Simulation summary

GaRu2Sc3 (P4/mmm) by DFT (PBEsol) → lowest zone-center optical phonon frequency (negative if imaginary) 99.83 cm⁻¹, phonon contribution to the basal-plane electrical resistivity at 300 K 8.390 micro-ohm cm, phonon-limited electrical resistivity ρc at 300 K 16.30 micro-ohm cm, electron-phonon mass enhancement parameter λ 0.278, electron MFP at 300 K 12.49 nm
TaScO4 (C2/c) by hybrid DFT (HSE06) → lowest zone-center optical phonon frequency (negative if imaginary) 103.0 cm⁻¹
Sn2W (I4/mcm) by DFT (PBEsol) → lowest zone-center optical phonon frequency (negative if imaginary) 101.3 cm⁻¹, phonon contribution to the basal-plane electrical resistivity at 300 K 17.82 micro-ohm cm, phonon-limited electrical resistivity ρc at 300 K 24.06 micro-ohm cm, electron-phonon mass enhancement parameter λ 0.187, electron MFP at 300 K 11.30 nm
ZnCu3O4 (Pmm2) by r²SCAN+rVV10 → lowest zone-center optical phonon frequency (negative if imaginary) 83.22 cm⁻¹